Simulation summary

We ran r2SCAN molecular dynamics on the recoil ejection of H from the surface of InP(100)-(2×2), ending in P dimers with one H each (kick along the outward normal to the H atom, which has 1 H-P bond to the surface and is outermost, 1.39 nm² cell at 0 K) (remark: not checked against measurements) and found that its estimated kinetic energy remaining in the outward motion of H once free of the surface, given a recoil of 3.532 eV is 0.08 eV and its estimated kinetic energy remaining in the outward motion of H once free of the surface, given a recoil of 5.008 eV is 1.60 eV.